Calculated properties

AM05 predicts that ordered SrSn$_2$Te$_{2.5}$S$_{0.5}$ (C2/m) has a ΔE$_f$ of -0.74 eV/atom.
PET-MAD-S 1.6 (machine-learned potential) predicts that Cu$_2$InW (P4/mmm) has a ΔE$_f$ of 0.37 eV/atom.
DFT-r2SCAN gives B$_4$Co$_2$LaRu$_2$Y (C222) a ΔE$_f$ of -0.51 eV/atom.
DFT-r2SCAN gives AgAl$_7$La$_2$ (P$\bar{4}$m2) a ΔE$_f$ of -0.43 eV/atom.
DFT-HSE06 gives TaTiGeSi3 (C2) a ΔE$_f$ of -0.49 eV/atom.
DFT-HSE06 predicts that AlBGa$_2$Sb$_4$ (P$\bar{4}$2m) has a ΔE$_f$ of -0.01 eV/atom.
DFT (LDA) gives Cu$_2$MgSe$_2$ (P$\bar{3}$m1) a ΔE$_f$ of -0.51 eV/atom.
MACE-MPA-0+D3(BJ) (machine-learned potential) predicts that Al$_2$Mg$_3$O$_6$ (R3m) has a ΔE$_f$ of -2.93 eV/atom.
DFT (LDA) gives Ba$_2$P (Fm$\bar{3}$m) a ΔE$_f$ of -0.87 eV/atom.
RPA@r²SCAN predicts that Cd$_3$Pd$_2$ (P$\bar{3}$m1) has a ΔE$_f$ of -0.34 eV/atom.
DFT-PBEsol predicts that K$_2$Na$_2$O$_4$Pb (C2/m) has a ΔE$_f$ of -1.27 eV/atom.
PET-OMat-S (machine-learned potential) predicts that AsBaLi (P6$_3$/mmc) has a ΔE$_f$ of -0.98 eV/atom.
r²SCAN+D3(BJ) gives c-Hf$_3$N$_4$ a ΔE$_f$ of -1.86 eV/atom.
AM05 gives AgBaGaZn$_2$ (I4mm) a ΔE$_f$ of -0.23 eV/atom.
DFT-PBEsol gives Au$_2$W (Immm) a ΔE$_f$ of 0.46 eV/atom.
DFT (LDA) gives Al$_4$CaIrSi$_2$ (P4/mmm) a ΔE$_f$ of -0.56 eV/atom.
DFT-PBEsol predicts that ordered Mg$_{0.25}$Cd$_{0.25}$Zn$_{0.5}$Te (P$\bar{4}$2m) has a ΔE$_f$ of -0.49 eV/atom.
MACE-MPA-0 (machine-learned potential) gives Au$_5$Y (F$\bar{4}$3m) a ΔE$_f$ of -0.44 eV/atom.
DFT-HSE06 predicts that AlCo$_4$Ta (F$\bar{4}$3m) has a ΔE$_f$ of 0.27 eV/atom.
AM05 gives In$_2$Rh (P4/mmm) a ΔE$_f$ of -0.32 eV/atom.
DFT-PBEsol gives Au2Cd3 (R-3m) a ΔE$_f$ of -0.08 eV/atom.
vdW-DF-cx predicts that ordered Ba$_{0.5}$Ca$_{0.5}$N$_6$ (Pm) has a ΔE$_f$ of -0.27 eV/atom.
SCAN+rVV10 predicts that Cd$_4$PdSr (P$\bar{6}$m2) has a ΔE$_f$ of -0.35 eV/atom.
r²SCAN+SOC predicts that ordered ScAgAl$_{0.75}$In$_{0.25}$ (Imm2) has a ΔE$_f$ of -0.40 eV/atom.